Q: What does DFT-HSE06 give for the B(Al)-Zr(Al) complex in aluminum nitride (charge -1, spin 1, about Cs symmetry, nucleus: Al with 4 N at 1.83 to 1.92 Å, 3.45 Å from the atom with the most spin, mean of 2 alike) (remark: sensitive to the k-mesh)?
A: The quadrupole coupling eQVzz/h of ²⁷Al is -6.00 MHz, the field-gradient asymmetry η is 0.57, the net spin on the atom (in its Voronoi cell) is 0.014 electrons, the net s spin on the atom (in its PAW sphere) is 0.002 electrons, the net p spin on the atom (in its PAW sphere) is 0.004 electrons and the net d spin on the atom (in its PAW sphere) is 0.002 electrons.

Q: What does DFT-HSE06 give for the Al(Hf)-N(O) complex in HZO (No. 7) (polar orthorhombic phase, Hf and Zr in alternate (001) planes, charge +3, spin 1/2, on the O site with 2 Hf and 1 Zr at a mean 2.11 Å, about C1 symmetry, nucleus: Al with 4 O at 1.79 to 1.89 Å, 1 N at 1.94 Å, 1 Hf at 2.91 Å and 1 Zr at 2.93 Å, part of the defect, 1.94 Å from the atom with the most spin)?
A: The quadrupole coupling eQVzz/h of ²⁷Al is 12.9 MHz, the field-gradient asymmetry η is 0.76, the net spin on the atom (in its Voronoi cell) is 0.017 electrons, the net s spin on the atom (in its PAW sphere) is 0.004 electrons, the net p spin on the atom (in its PAW sphere) is 0.008 electrons and the net d spin on the atom (in its PAW sphere) is 0.005 electrons.

Q: What does PBEsol on HSE06 geometries give for the Hf(Al)-Si(Al) complex in sapphire (alumina) (charge -1, spin 1/2, about C3 symmetry, nucleus: Al with 6 O at 1.85 to 1.98 Å, 4.69 Å from the atom with the most spin, mean of 3 alike) (remark: this charge is never the stable one)?
A: The quadrupole coupling eQVzz/h of ²⁷Al is 2.19 MHz and the net spin on the atom (in its Voronoi cell) is 0.003 electrons.

Task: estimate the DFT-HSE06 result for the Al(Si)-N(O) complex in hafnium silicate (No. 141) (charge +1, spin 1/2, about C1 symmetry, nucleus: Al with 3 O at 1.69 to 1.71 Å and 1 N at 1.94 Å, part of the defect, 1.94 Å from the atom with the most spin) (remark: this charge is never the stable one).
Answer: quadrupole coupling eQVzz/h of ²⁷Al 13.5 MHz, field-gradient asymmetry η 0.76, net spin on the atom (in its Voronoi cell) 0.001 electrons, net s spin on the atom (in its PAW sphere) -0.002 electrons, net p spin on the atom (in its PAW sphere) -0.004 electrons and net d spin on the atom (in its PAW sphere) 0.001 electrons

Task: estimate the PBEsol on HSE06 geometries result for the Al(Zr)-Al(Zr) complex in monoclinic zirconia (No. 14) (charge -1, spin 1/2, about C1 symmetry, nucleus: Al with 6 O at 1.88 to 2.01 Å, part of the defect, 1.92 Å from the atom with the most spin) (remark: this charge is never the stable one).
Answer: quadrupole coupling eQVzz/h of ²⁷Al 3.38 MHz and net spin on the atom (in its Voronoi cell) -0.006 electrons